| Compound | System | Functional | Remark | Eem^vert (h⁺ capture, initial q = 0) [eV] |
|---|---|---|---|---|
| monoclinic ZrO2 | substitutional Ta on the Zr site, net spin 0 μB at charge +1 and 1 μB at charge 0 | HSE06 | the host also self-traps holes; such energies were too low in their lab check | 3.77 |